First-principles data

GeO$_2$ doped to 10^15.8 cm⁻³ with gallium, grown at 1000 °C in 10^0 bar of hydrogen with the anion chemical potential a fraction 0.9 of the way from the anion-poor to the anion-rich limit, and subsequently annealed at 1000 °C
functional: VASP (PBEsol with hybrid band edges)
remark: hydrogen from H2 or its compound with the anion, whichever gives it the lower chemical potential
Fermi level E$_F$ at T = 300 K: 0.557 eV
log10 dopant solubility [cm^-3]: 18.45
supersaturation Δμ: -1.31 eV

ZnO doped to 10^17 cm⁻³ with lithium, grown at 1300 °C in 10^0 bar of hydrogen with the anion chemical potential a fraction 0.95 of the way from the anion-poor to the anion-rich limit, and subsequently annealed at 950 °C
functional: HSE (33% exact exchange) defect energies in mass-action equations
remark: hydrogen from H2 or its compound with the anion, whichever gives it the lower chemical potential
Fermi level E$_F$ at T = 300 K: 0.468 eV
log10 dopant solubility [cm^-3]: 20.74
supersaturation Δμ: -1.06 eV